{"formula": "a Si dangling bond (backed by three C) with added NH2 near the interface of SiO2 on the polar faces of 4H-SiC (model 3)", "case": "0.7 Å into the 4H-SiC from interface 1, the Si face, (0001), of 4H-SiC against SiO2", "xc": "HSE06", "remark": "one site in one model; its depth differs with its charge", "total spin magnetization in charge state 0 [μB]": 0.00}